First-principles data

P21/c-phase HfO2 doped with yttrium (6.25% of cations), with oxygen vacancies on 1.56% of oxygen sites for charge compensation and on another 3.12% without compensation, zero external stress, random alloy modelled by one Hf30Y2O61 SQS by HSE (remark: not checked against measurements) → mean static k value at fixed strain 17.1, mean high-frequency relative permittivity 4.55, lowest eigenvalue of the clamped static dielectric tensor 14.7, intermediate principal component of the static permittivity tensor (clamped) 17.6, greatest principal value of the static relative permittivity tensor at zero strain change 19.0
Ba-substituted m-phase Hf0.5Zr0.5O2 (P21/c) with a Ba cation fraction of 6.25% and a compensating O-vacancy fraction of 3.12%, epitaxial constraint: polar phase (111), biaxial strain +2%, orientation of lowest energy for this phase, 1 SQS, Hf15Zr15Ba2O62 by r2SCAN+rVV10 (remark: not checked against measurements) → mean static k value at fixed strain 19.8, zero-frequency out-of-plane permittivity, strain-clamped, with long axis roughly 55° and twofold axis roughly 55° from the film normal and the normal in the obtuse monoclinic angle 20.9, mean high-frequency relative permittivity 4.81, lowest eigenvalue of the clamped static dielectric tensor 16.8, intermediate principal component of the static permittivity tensor (clamped) 21.1, greatest principal value of the static relative permittivity tensor at zero strain change 21.6
monoclinic (P21/c) Hf0.5Zr0.5O2 with Y on 12.5% of the cation sites and compensating vacancies on 3.12% of the O sites, clamped to the polar phase's (001) plane at 0% biaxial strain, in its own lowest orientation, one quasi-random Hf14Zr14Y4O62 cell by LDA (remark: not checked against measurements) → mean static k value at fixed strain 17.9, static permittivity normal to the film at fixed strain, with its long axis along the film's normal and its twofold axis in the film's plane 15.6, mean high-frequency relative permittivity 4.99, lowest eigenvalue of the clamped static dielectric tensor 15.4, intermediate principal component of the static permittivity tensor (clamped) 18.6, greatest principal value of the static relative permittivity tensor at zero strain change 19.6
polar orthorhombic (Pca21) ZrO2 with N on 3.12% of the anion sites and compensating vacancies on 1.56% of the O sites, (001) film at 0% biaxial strain, Zr32O61N2 cell by GGA-PBEsol (remark: not checked against measurements) → mean static k value at fixed strain 26.2, low-frequency dielectric constant along the growth direction at constant strain 28.0, mean high-frequency relative permittivity 5.61, static dielectric tensor component ε11 at fixed strain, with 1 along the long axis a 22.7, strain-clamped static dielectric constant εbb 27.9, static dielectric constant parallel to the polarization axis c at constant strain 28.0
Ba-alloyed SrTiO3 perovskite with 3 Ba on the Sr sublattice per 4 formula units, lowest arrangement found, (001) film at +1% biaxial strain, space group Pmm2, pseudocubic axes a ≤ b, single domain at 0 K and fixed strain by LDA (remark: the same calculation in r2SCAN+rVV10 missed its lab check; for one orientation of the dopants; the cell is polar, so this may be a frozen ferroelectric's response; omits the quantum motion that keeps real SrTiO3 non-polar) → average total (electronic + ionic) dielectric constant 118, out-of-plane static dielectric constant 230, a-axis static dielectric constant 61.9, static dielectric constant along b 61.9, zero-frequency relative permittivity for E ∥ c 230
tetragonal (P42/nmc) Hf0.75Zr0.25O2 with uncompensated vacancies on 3.12% of the O sites, stress-free, one quasi-random Hf24Zr8O62 cell by r²SCAN (remark: the same calculation in r2SCAN+rVV10 missed its lab check; functionals disagree widely) → mean static k value at fixed strain 98.7, lowest eigenvalue of the clamped static dielectric tensor 17.9, intermediate principal component of the static permittivity tensor (clamped) 137.9, greatest principal value of the static relative permittivity tensor at zero strain change 140.5
Si-doped monoclinic HfO2 (P21/c) with 6.25% of cation sites doped and uncompensated O vacancies on 1.56% of O sites, zero external stress, random alloy modelled by one Hf30Si2O63 SQS by r²SCAN (remark: not checked against measurements) → mean static k value at fixed strain 17.7, mean high-frequency relative permittivity 4.55, lowest eigenvalue of the clamped static dielectric tensor 15.0, intermediate principal component of the static permittivity tensor (clamped) 18.0, greatest principal value of the static relative permittivity tensor at zero strain change 20.2
polar orthorhombic Hf0.5Zr0.5O2 (space group Pca2₁), zero external stress, random alloy modelled by one Hf16Zr16O64 SQS by HSE → mean static k value at fixed strain 22.7, static dielectric tensor component ε11 at fixed strain, with 1 along the long axis a 19.7, strain-clamped static dielectric constant εbb 24.6, static dielectric constant parallel to the polarization axis c at constant strain 23.7
monoclinic (P21/c) HfO2 with Ti on 37.5% of the cation sites, stress-free, one quasi-random Hf20Ti12O64 cell by HSE → mean static k value at fixed strain 23.8, lowest eigenvalue of the clamped static dielectric tensor 17.2, intermediate principal component of the static permittivity tensor (clamped) 23.2, greatest principal value of the static relative permittivity tensor at zero strain change 30.9
tetragonal (P42/nmc) ZrO2 with Sc on 6.25% of the cation sites and compensating vacancies on 1.56% of the O sites, clamped to the polar phase's (111) plane at +2% biaxial strain, in its own lowest orientation, one quasi-random Zr30Sc2O63 cell by LDA (remark: the same calculation in r2SCAN+rVV10 missed its lab check; the tetragonal cell is distorted, and is tetragonal only on average) → mean static k value at fixed strain 34.0, static κ normal to the film at fixed strain, fourfold axis about 55° off the film normal 27.8, lowest eigenvalue of the clamped static dielectric tensor 21.1, intermediate principal component of the static permittivity tensor (clamped) 35.1, greatest principal value of the static relative permittivity tensor at zero strain change 45.9
rutile TiO2 with 1 Mg for Ti and 1 O vacancy in 12 formula units, lowest arrangement found, stress-free, space group Pm, the ideal rutile cell's axes a ≤ b, single domain at 0 K and fixed strain by r2SCAN+rVV10 with PBEsol's Born charges and ε∞ (remark: this method missed its lab check; a very soft mode makes the permittivity uncertain along one axis; the cell is polar, so this may be a frozen ferroelectric's response; undoped rutile TiO2 comes out much too soft) → average total (electronic + ionic) dielectric constant 181, a-axis static dielectric constant 108, static dielectric constant along b 108, zero-frequency relative permittivity for E ∥ c 327
perovskite SrTiO3 with 1 Ga for Ti and 1 Nb for Ti in 8 formula units, lowest arrangement found, stress-free, space group P1, pseudocubic axes a ≤ b ≤ c, single domain at 0 K and fixed strain by LDA (remark: the same calculation in r2SCAN+rVV10 missed its lab check; functionals disagree over twofold along one direction; the cell is polar, so this may be a frozen ferroelectric's response; omits the quantum motion that keeps real SrTiO3 non-polar) → average total (electronic + ionic) dielectric constant 197, a-axis static dielectric constant 145, static dielectric constant along b 146, zero-frequency relative permittivity for E ∥ c 300
perovskite-type CaTiO3 in which lanthanum replaces 6 of the calcium atoms and aluminum replaces 6 of the titanium atoms in 8 formula units, one quasi-random cell, stress-free, space group Amm2, pseudocubic axes a ≤ b ≤ c, single domain at 0 K and fixed strain by LDA (remark: the same calculation in r2SCAN+rVV10 missed its lab check; r2SCAN+rVV10 overestimates undoped CaTiO3's permittivity) → average total (electronic + ionic) dielectric constant 32.5, a-axis static dielectric constant 37.1, static dielectric constant along b 30.1, zero-frequency relative permittivity for E ∥ c 30.1
Hf0.5Zr0.5O2 (polar orthorhombic Pca2₁) doped with Ca on 3.12% of the cation sublattice and charge-balanced by vacancies on 1.56% of O sites, (001) thin film under -2% biaxial strain, one quasirandom Zr16Hf15CaO63 supercell by LDA (remark: not checked against measurements) → mean static k value at fixed strain 22.0, low-frequency dielectric constant along the growth direction at constant strain 24.5, mean high-frequency relative permittivity 5.27, static dielectric tensor component ε11 at fixed strain, with 1 along the long axis a 18.9, strain-clamped static dielectric constant εbb 22.7, static dielectric constant parallel to the polarization axis c at constant strain 24.5
polar orthorhombic (Pca21) Hf0.5Zr0.5O2 with Gd on 12.5% of the cation sites and compensating vacancies on 3.12% of the O sites, (001) film at +2% biaxial strain, one quasi-random Hf14Zr14Gd4O62 cell by LDA (remark: not checked against measurements) → mean static k value at fixed strain 25.8, low-frequency dielectric constant along the growth direction at constant strain 28.2, mean high-frequency relative permittivity 5.17, static dielectric tensor component ε11 at fixed strain, with 1 along the long axis a 21.8, strain-clamped static dielectric constant εbb 27.3, static dielectric constant parallel to the polarization axis c at constant strain 28.2
tetragonal Hf0.5Zr0.5O2 in P42/nmc with Al at 6.25% and Ce at 3.12% of the cation sites and O vacancies at 1.56% of the O sites for charge neutrality, zero external stress, random alloy modelled by one Zr15Hf14Al2CeO63 SQS by GGA-PBEsol (remark: the same calculation in r2SCAN+rVV10 missed its lab check; the tetragonal cell is distorted, and is tetragonal only on average; the cell is held, and may deform if free) → mean static k value at fixed strain 35.8, lowest eigenvalue of the clamped static dielectric tensor 21.4, intermediate principal component of the static permittivity tensor (clamped) 41.0, greatest principal value of the static relative permittivity tensor at zero strain change 45.1
m-HfO2 (space group P21/c) with substitutional La at 12.5% and Ce at 6.25% of cation sites plus charge-compensating vacancies at 3.12% of O sites, zero external stress, random alloy modelled by one Hf26La4Ce2O62 SQS by HSE → mean static k value at fixed strain 20.1, lowest eigenvalue of the clamped static dielectric tensor 17.6, intermediate principal component of the static permittivity tensor (clamped) 20.8, greatest principal value of the static relative permittivity tensor at zero strain change 21.9
polar orthorhombic HfO2 (space group Pca2₁), (001) thin film under 0% biaxial strain by r²SCAN (remark: not checked against measurements) → mean static k value at fixed strain 21.6, low-frequency dielectric constant along the growth direction at constant strain 22.0, mean high-frequency relative permittivity 4.71, static dielectric tensor component ε11 at fixed strain, with 1 along the long axis a 19.2, strain-clamped static dielectric constant εbb 23.7, static dielectric constant parallel to the polarization axis c at constant strain 22.0
HfO2 (polar orthorhombic Pca2₁) doped with Y on 12.5% of the cation sublattice and charge-balanced by vacancies on 3.12% of O sites, (111) thin film under +2% biaxial strain, one quasirandom Hf28Y4O62 supercell by LDA (remark: not checked against measurements; the polar phase is strongly distorted) → mean static k value at fixed strain 27.2, low-frequency dielectric constant along the growth direction at constant strain 25.4, mean high-frequency relative permittivity 4.99, static dielectric tensor component ε11 at fixed strain, with 1 along the long axis a 22.6, strain-clamped static dielectric constant εbb 26.6, static dielectric constant parallel to the polarization axis c at constant strain 32.3
rutile TiO2/SiO2 (100) superlattice, 2 and 2 cation planes in turn, stress-free, space group Pmn21, the ideal rutile cell's axes, single domain at 0 K and fixed strain by r2SCAN+rVV10 with PBEsol's Born charges and ε∞ (remark: this method missed its lab check; undoped rutile TiO2 comes out much too soft) → average total (electronic + ionic) dielectric constant 38.2, zero-frequency relative permittivity along the layer normal 21.7, a-axis static dielectric constant 21.7, static dielectric constant along b 23.5, zero-frequency relative permittivity for E ∥ c 69.3
polar orthorhombic (Pca21) ZrO2 with Nb on 12.5% of the cation sites and N on 6.25% of the anion sites, stress-free, one quasi-random Zr28Nb4O60N4 cell by HSE → mean static k value at fixed strain 27.5, static dielectric tensor component ε11 at fixed strain, with 1 along the long axis a 22.2, strain-clamped static dielectric constant εbb 29.3, static dielectric constant parallel to the polarization axis c at constant strain 30.9
tetragonal Hf0.5Zr0.5O2 in P42/nmc with Al at 12.5% and Ge at 6.25% of the cation sites and O vacancies at 3.12% of the O sites for charge neutrality, zero external stress, random alloy modelled by one Hf13Zr13Al4Ge2O62 SQS by GGA-PBEsol (remark: the same calculation in r2SCAN+rVV10 missed its lab check; the tetragonal cell is distorted, and is tetragonal only on average) → mean static k value at fixed strain 26.0, lowest eigenvalue of the clamped static dielectric tensor 20.7, intermediate principal component of the static permittivity tensor (clamped) 25.7, greatest principal value of the static relative permittivity tensor at zero strain change 31.5
Hf0.5Zr0.5O2 (polar orthorhombic Pca2₁) doped with Gd on 6.25% of the cation sublattice and charge-balanced by vacancies on 1.56% of O sites, (001) thin film under 0% biaxial strain, one quasirandom Hf15Zr15Gd2O63 supercell by GGA-PBEsol (remark: not checked against measurements) → mean static k value at fixed strain 24.4, low-frequency dielectric constant along the growth direction at constant strain 25.8, mean high-frequency relative permittivity 5.26, static dielectric tensor component ε11 at fixed strain, with 1 along the long axis a 21.2, strain-clamped static dielectric constant εbb 26.1, static dielectric constant parallel to the polarization axis c at constant strain 25.8
tetragonal (P42/nmc) ZrO2 with Al on 12.5% of the cation sites and Mo on 6.25% of the cation sites, stress-free, one quasi-random Zr26Al4Mo2O64 cell by r²SCAN (remark: the same calculation in r2SCAN+rVV10 missed its lab check; the tetragonal cell is distorted, and is tetragonal only on average) → mean static k value at fixed strain 30.7, lowest eigenvalue of the clamped static dielectric tensor 19.3, intermediate principal component of the static permittivity tensor (clamped) 31.8, greatest principal value of the static relative permittivity tensor at zero strain change 40.9